Simulation summary

| Crystal | Symmetry | Method | Remark | Result |
|---|---|---|---|---|
| trigonal BaZnO₂ | P3₁21 | HSE06 with spin-orbit coupling where it matters, averaged at 300 K, over all directions | - | mean hole mass in HSE06 4.13 mₑ |
| 1L-WSSe (Se side down) supported on Al(110) | - | r2SCAN+rVV10 with HSE06 band edges | this method failed a lab check: a barrier's change between two contacts, against spectra | electron barrier 0.621 eV; hole barrier 1.31 eV |
| tetragonal BaTiO₃(100)/orthorhombic Sr₃Sn₂O₇(100) interface | - | r2SCAN+rVV10 with HSE06 band edges | - | valence offset (film less substrate) 0.480 eV; conduction offset (film less substrate) -0.366 eV |
| cubic Bi₂Ru₂O₇(111)/trigonal HfS₂(0001) interface | - | r2SCAN+rVV10 | this method failed a lab check: work of separation | work of separation 0.702 J/m² |
| rhombohedral Y₂C(0001) on top of tetragonal BiOF(001), lattice match 2 | - | r2SCAN+rVV10 with HSE06 band edges | this method failed a lab check: a barrier's change between two metals on one substrate | electron barrier 1.00 eV; hole barrier 3.20 eV |
| TaN(101̄0) (P6̄m2)/orthorhombic CaZrO₃(010) interface | - | r2SCAN+rVV10 | this method failed a lab check: work of separation | work of separation 1.74 J/m² |
| tetragonal K₂MgH₄(001)/rhombohedral InSe(0001) interface | - | r2SCAN+rVV10 | - | work of separation 0.193 J/m²; shortest distance across 3.30 Å; interface dipole -0.553 eV |
| tetragonal Li₂ScZn₄ | I4/mmm | r2SCAN meta-GGA | - | energy of formation -0.26 eV/atom |